Simulation summary

Compound; Symmetry; Case; Functional; Remark; Static relative permittivity
Na2SrSiO4; I-42m; -; GGA-PBEsol; -; 19.8
MgCaO2; R-3m; on the lattice of MgCdO2; GGA-PBEsol; -; 12.8
RbKCl2F2; #63; -; GGA-PBEsol; -; 8.6
Cs5K3S2Se2; #8; [100] axis strained uniaxially by +2.4%; GGA-PBEsol; -; 7.2
Ba3SiO5; #215; -; r2SCAN+D4; -; 14.5
YSeO3F; #11; [100] axis strained uniaxially by +1.5%; r²SCAN; -; 7.5
Na2In2Se3Te; #5; -; GGA-PBEsol; -; 9.2
B5P2AsBi2; #5; -; GGA-PBEsol; -; 13.4
K4Br3Cl; #44; -; GGA-PBEsol; -; 4.1
CsTiO6Cl; #149; +2.4% (0001) biaxial strain, out-of-plane dimension fixed; r²SCAN; -; 14.0
NaKH2; R3m; -; GGA-PBEsol; -; 11.5
InAlPAs; #156; -; r²SCAN; -; 11.3
GaBP2; #8; -; GGA-PBEsol; doubtful; 11.8
K4Ba4AsP3; #215; -; GGA-PBEsol; doubtful; 10.7
BiPO4; Cmcm; -; r2SCAN+D3(BJ); -; 77.0
LiHgBiF6; #143; -; GGA-PBEsol; doubtful: two programs disagree under PBEsol; 29.1